Simulation summary

Cl$_4$CrV (No. 15), element: Cr; r2SCAN+U+V; average U value from linear response theory with r²SCAN: 5.62 eV; average intersite interaction V with the ligands from r2SCAN linear-response theory: 0.31 eV